TiVSi4 (F222) by PBE → electronic DOS in a window of about ±0.2 eV centered on the Fermi energy 0.340 states/eV per atom
Be2MnCo (Fm-3m), (110) surface, 7.4 Å film by PBE → electronic DOS in a window of about ±0.2 eV centered on the Fermi energy 0.625 states/eV per atom, spin polarization near EF -17.48 %, largest atomic spin magnetic moment 2.921 μB
Ru2Ir (C2/m), (001) surface, 18.7 Å film by PBE → electronic DOS in a window of about ±0.2 eV centered on the Fermi energy 1.016 states/eV per atom
ScRu, (110) thin film, around 9 Å in thickness by LDA (remark: doubtful: the average over energy may be far from the value at the Fermi level itself, and can even change the other way) → electronic DOS in a window of about ±0.2 eV centered on the Fermi energy 0.947 states/eV per atom
(10-10) hcp metallic silver surface, film thickness 9.9 Å by PBEsol (remark: doubtful) → electronic DOS in a window of about ±0.2 eV centered on the Fermi energy 0.245 states/eV per atom
2H-tantalum disulphide by AM05 → electronic DOS in a window of about ±0.2 eV centered on the Fermi energy 0.738 states/eV per atom
(001) Au4Ag surface (Immm), film thickness 7.4 Å by r²SCAN+D3(BJ) → electronic DOS in a window of about ±0.2 eV centered on the Fermi energy 0.272 states/eV per atom
VWSi4 (Cmmm) by PBE → electronic DOS in a window of about ±0.2 eV centered on the Fermi energy 0.324 states/eV per atom
(100) RhNiAs surface (P4/nmm), film thickness 5.3 Å by PBEsol (remark: doubtful) → electronic DOS in a window of about ±0.2 eV centered on the Fermi energy 0.652 states/eV per atom
zinc-blende FeN (F-43m), (110) surface, 10.5 Å film by PBE (remark: doubtful) → electronic DOS in a window of about ±0.2 eV centered on the Fermi energy 0.810 states/eV per atom
ReSTe (R3m), sheet, 2 layers by r²SCAN+rVV10+SOC → electronic DOS in a window of about ±0.2 eV centered on the Fermi energy 0.798 states/eV per atom
L11 NiCu by PBEsol (remark: doubtful) → electronic DOS in a window of about ±0.2 eV centered on the Fermi energy 0.839 states/eV per atom, spin polarization near EF -23.67 %, largest atomic spin magnetic moment 0.183 μB
CuZnAl4 (I422), (100) surface, 12.2 Å film by PBEsol → electronic DOS in a window of about ±0.2 eV centered on the Fermi energy 0.391 states/eV per atom
MgGaN (P4/nmm) by PBEsol → electronic DOS in a window of about ±0.2 eV centered on the Fermi energy 0.086 states/eV per atom
Li5Bi (R32) by PBEsol → electronic DOS in a window of about ±0.2 eV centered on the Fermi energy 0.395 states/eV per atom
W2MoGeSi5 (Cm) by PBE (remark: doubtful) → electronic DOS in a window of about ±0.2 eV centered on the Fermi energy 0.103 states/eV per atom